When hexagonal LaPdHg in P-62m is calculated with r2SCAN, the unscreened free-electron (Drude) plasma energy is 3.46 eV, the minimum unscreened ħω_p over polarizations is 3.02 eV, the ħω of the lowest plasmon is 10.46 eV, the −ε′/ε″ (633 nm) is 0.37, the solar absorptance αs (opaque) is 42 % and the visible light transmittance of a 10 nm film is 36 %.
We ran r²SCAN+rVV10 on orthorhombic Sr4AuN2 in Cmcm and found that its unscreened free-electron (Drude) plasma energy is 2.39 eV, its minimum unscreened ħω_p over polarizations is 1.16 eV, its ħω of the lowest plasmon is 1.09 eV, its width of the transparent window on the high-energy side of the plasmon is 0.00 eV, its solar absorptance αs (opaque) is 66 % and its visible light transmittance of a 10 nm film is 47 %.
When orthorhombic Hf2Rh3Pt3 in Pmmm is calculated with r2SCAN, the unscreened free-electron (Drude) plasma energy is 4.90 eV, the minimum unscreened ħω_p over polarizations is 4.49 eV, the ħω of the lowest plasmon is 9.79 eV, the solar absorptance αs (opaque) is 45 %, the visible light transmittance of a 10 nm film is 22 % and the hyperbolic window width is 0.00 eV.
We ran r2SCAN on tetragonal Ca2LaAu2 in P4/mbm and found that its unscreened free-electron (Drude) plasma energy is 2.86 eV, its minimum unscreened ħω_p over polarizations is 2.56 eV, its ħω of the lowest plasmon is 3.70 eV, its width of the transparent window on the high-energy side of the plasmon is 0.00 eV, its −ε′/ε″ (633 nm) is 0.44 and its solar absorptance αs (opaque) is 38 %.
We ran r2SCAN on tetragonal LaPdPtIn2 in P4/nmm and found that its unscreened free-electron (Drude) plasma energy is 4.32 eV, its minimum unscreened ħω_p over polarizations is 2.91 eV, its ħω of the lowest plasmon is 11.51 eV, its −ε′/ε″ (633 nm) is 0.39, its solar absorptance αs (opaque) is 38 % and its visible light transmittance of a 10 nm film is 38 %.
When cubic Pd4InSe8 in F-43m is calculated with r2SCAN, the unscreened free-electron (Drude) plasma energy is 2.93 eV, the ħω of the lowest plasmon is 17.70 eV, the solar absorptance αs (opaque) is 54 %, the visible light transmittance of a 10 nm film is 26 % and the average imaginary part of the interband relative permittivity (800–2500 nm) is 17.
We ran r2SCAN on tetragonal SmIr2Si2 in P4/nmm and found that its unscreened free-electron (Drude) plasma energy is 4.18 eV, its minimum unscreened ħω_p over polarizations is 2.38 eV, its ħω of the lowest plasmon is 18.89 eV, its −ε′/ε″ (633 nm) is 0.11, its solar absorptance αs (opaque) is 45 % and its visible light transmittance of a 10 nm film is 29 %.
We ran r2SCAN on cubic RhPdCuGe in F-43m and found that its unscreened free-electron (Drude) plasma energy is 5.82 eV, its ħω of the lowest plasmon is 13.62 eV, its −ε′/ε″ (633 nm) is 0.02, its solar absorptance αs (opaque) is 41 %, its visible light transmittance of a 10 nm film is 32 % and its average imaginary part of the interband relative permittivity (800–2500 nm) is 20.
We ran r2SCAN on hexagonal Ag5Sb in P-62m and found that its unscreened free-electron (Drude) plasma energy is 5.88 eV, its minimum unscreened ħω_p over polarizations is 5.49 eV, its −ε′/ε″ (633 nm) is 0.25, its solar absorptance αs (opaque) is 34 %, its visible light transmittance of a 10 nm film is 18 % and its hyperbolic window width is 0.00 eV.
We ran r2SCAN on tetragonal Ba4PtAu in P4/mmm and found that its unscreened free-electron (Drude) plasma energy is 2.84 eV, its ħω of the lowest plasmon is 2.45 eV, its width of the transparent window on the high-energy side of the plasmon is 0.00 eV, its −ε′/ε″ (633 nm) is 1.1, its solar absorptance αs (opaque) is 44 % and its visible light transmittance of a 10 nm film is 74 %.
When tetragonal Zr4PdZn in I422 is calculated with r2SCAN, the unscreened free-electron (Drude) plasma energy is 3.13 eV, the minimum unscreened ħω_p over polarizations is 2.83 eV, the ħω of the lowest plasmon is 15.74 eV, the −ε′/ε″ (633 nm) is 0.43, the solar absorptance αs (opaque) is 35 % and the visible light transmittance of a 10 nm film is 26 %.
We ran r2SCAN on monoclinic La3RhGa in C2/m and found that its unscreened free-electron (Drude) plasma energy is 2.59 eV, its minimum unscreened ħω_p over polarizations is 2.44 eV, its ħω of the lowest plasmon is 10.70 eV, its −ε′/ε″ (633 nm) is 0.12, its solar absorptance αs (opaque) is 41 % and its visible light transmittance of a 10 nm film is 23 %.